Simulation summary

formula, symmetry, system, experiment, functional, remark, result
Hg2 In1 Li1 S2 Se2, "P-4, No. 81", "SL with (m, n) = (2, 2)", -, AM05, -, computed band gap 0.80 eV
Fe1 Ge3 Pr1, "I4mm, No. 107", -, -, PBEsol, -, volume 17.6 Å³ per atom
Ga1 Se1, -, "two-dimensional crystal, parallel bilayer, Se-on-Se stacking", -, LDA, -, ionization potential 5.76 eV
O4 Ti1 Zr1, "I-4m2, No. 119", "SL with (m, n) = (1, 1)", -, CHGNet 0.3.0 (machine-learned potential), -, volume 13.3 Å³ per atom
Bi2 P1 Pb1 Sb1 Sn1 Zn2, "P1, No. 1", "SL with (m, n) = (1, 1)", -, PBEsol+D3, -, density of states within about 0.4 eV of the Fermi level 0.172 states/eV per atom
NbTaCo3Ir, R3m, -, -, r2SCAN, -, volume 13.7 Å³ per atom
Bi2 Ga2 Sn1, "I4/mmm, No. 139", -, -, vdW-DF-cx, -, density of states within about 0.4 eV of the Fermi level 0.494 states/eV per atom
L12 TiCo3, "Pm-3m, No. 221", -, -, LDA, doubtful, energy of formation -0.36 eV per atom
Mn2 Si1 V1, "F-43m, No. 216", -, -, PBEsol, doubtful, net moment 0.25 μB per atom
Pt1 Rh1 V10, "Pmma, No. 51", "SL with (m, n) = (2, 2)", -, r2SCAN, -, energy of formation -0.30 eV per atom
Al2 Ga1 In1 N3 P1, "R3m, No. 160", "SL with (m, n) = (1, 1)", -, MGGAC, -, computed band gap 0.00 eV
B8 Cr1 W1, "P2/m, No. 10", "SL with (m, n) = (1, 1)", -, MN12-SX, -, computed band gap 0.00 eV
Cd1 N2 Y6 Zn1, "Pmma, No. 51", "SL with (m, n) = (2, 2)", -, r2SCAN, -, computed band gap 0.00 eV
Co3 Cu3 Pt2, "R-3m, No. 166", "SL with (m, n) = (1, 1)", -, r2SCAN-L, -, net moment 0.76 μB per atom
Ba2Pt2InSnGe4, P4mm, 1 + 1 superlattice, -, PBEsol, -, elastic Debye temperature 237.1 K
HfCo4Zn, F-43m, -, -, PBEsol, -, elastic Debye temperature 387.3 K
Br2 Cs2 F4 Hf1, "C2/m, No. 12", -, -, WC, doubtful, mean electron mass 3.06 electron masses
CoAlSi, P4/nmm, -, -, PBEsol+SOC, -, density of states within about 0.4 eV of the Fermi level 0.516 states/eV per atom
H2 In2 S1 Se1, "P-1, No. 2", "SL with (m, n) = (2, 2)", -, PET-OMAD-S+D3(BJ) (machine-learned potential), doubtful: it relaxed to a cell whose proportions differ from the given one's by over 8%, shear modulus (Hill average) 10.87 GPa; Young's modulus (Hill average) 27.33 GPa; Poisson's ratio (Hill average) 0.258
Au1 Ba1 Si1, "P-6m2, No. 187", -, -, MS-PBEl, -, density of states within about 0.4 eV of the Fermi level 0.652 states/eV per atom
Co4 Ge1 Si1 Y2, "C2/m, No. 12", "SL with (m, n) = (2, 2)", -, r2SCAN, -, net moment 0.21 μB per atom
Cl6 Hf1 Ti1, "P-31m, No. 162", -, -, r2SCAN+D3(BJ), "doubtful: the k-mesh, or the interpolation on it, may be too coarse", spin polarisation near the Fermi level 69.47 %; largest spin moment on one atom 0.589 μB
Co4LiGaGe2, P4/nmm, 2 + 2 superlattice, -, PBEsol, -, density 8.569 g/cm³; mean distance to the nearest neighbour 2.401 Å; lattice constant a 3.997 Å; lattice constant c 11.10 Å; mean distance from Ga to its 8 nearest neighbours 2.433 Å; mean distance from Li to its 8 nearest neighbours 2.433 Å
Co2 Cu1 Fe2 Ga2 Ni1, "P-4m2, No. 115", -, -, SevenNet-l3i5 (machine-learned potential), -, energy of formation -0.19 eV per atom
C1 Nb1 Ti1, "P3m1, No. 156", "SL with (m, n) = (3, 3)", -, MS-B86bl, -, density of states within about 0.4 eV of the Fermi level 0.717 states/eV per atom
C2 In1 Mn1 Mo3 Sn1, "P3m1, No. 156", "SL with (m, n) = (1, 1)", -, PBEsol, -, density 9.040 g/cm³; mean distance to the nearest neighbour 2.261 Å; lattice constant a 3.096 Å; lattice constant c 13.28 Å; mean distance from In to its 12 nearest neighbours 3.021 Å; mean distance from Sn to its 12 nearest neighbours 2.961 Å
GdLuO3, P3m1, 1 + 1 superlattice, -, r2SCANh, -, largest spin moment on one atom 6.776 μB
Si1 Zr2, "I4/mcm, No. 140", -, "band gap = 0 eV (tetragonal, metallic, no gap)", HSE06, -, computed band gap 0.00 eV
UAuSn, P63/mmc, -, -, HSE06, doubtful: it includes the strain energy of another functional's geometry, energy of formation -0.46 eV per atom
Co3 Mo4 Nb2 Ru3, "Pmm2, No. 25", "SL with (m, n) = (1, 1)", -, PBEsol, -, density 10.47 g/cm³; mean distance to the nearest neighbour 2.635 Å; lattice constant a 2.742 Å; lattice constant b 13.04 Å; lattice constant c 4.656 Å; mean distance from Ru to its 12 nearest neighbours 2.701 Å
Ca2Co3Pb, R-3m, -, -, MACE-MPA-0 (machine-learned potential), -, elastic constant C44 26.02 GPa; highest zone-centre vibration of the computed cell 178.6 cm⁻¹; Poisson's ratio (Hill average) 0.309; longitudinal speed of sound in a polycrystal 3.940 km/s; transverse speed of sound in a polycrystal 2.071 km/s; elastic Debye temperature 259.5 K
N1 Ti2 Zn1, "R-3m, No. 166", -, -, MS0, -, computed band gap 0.00 eV